Crystal	Space group	System	Theory	Remark	Total magnetic moment per atom [μB/atom]
CoB2O4	C2/c	magnetic configuration: parallel	PBEsol+U	-	0.4
GdI3O9	P21/c	-	HSE06	-	0.5
MnF6	R-3	-	LDA	-	0.1
Cs2LiCrF6	P-3m1	-	MS-B86bl	-	0.3
TiBi2FeO6	R-3	(0001) in-plane biaxial strain of +3%	PBEsol	-	0.4
CrGaSe3	P21/m	(010)-layered antiferromagnetic order	TM	-	0.0
AlB2-type CrB2	P6/mmm	(0001) in-plane biaxial strain of +2%	AM05	-	0.1
FePtCu	Imm2	↑↑↓ spin order	LDA	-	0.3
CsKReBr6	F-43m	-	HISS	not the ground state	0.3
U2NBiS2	P-4m2	-	rVV10	-	0.9
NdAlH6	R-3m	-	LDA	not the ground state	0.4
BaNdPt4	F-43m	-	optPBE-vdW	-	0.6